DFT results

[HSE06 ΔSCF on r2SCAN+rVV10 geometries] a-InGaZnO4 (6.9 OH/nm²), Ga atom (bonded to 3 C, and to O of the surface) of intact adsorbed GaEt3, coverage 0.86 × 10¹⁴ cm⁻² (remark: not checked against measurements; one small patch, and a learned potential made the glass; the surface is metastable, as it has a lower form): core-level Ga 2p3/2 binding-energy shift (relative to Ga bonded to 3 C in gaseous GaEt3) = -1.92 eV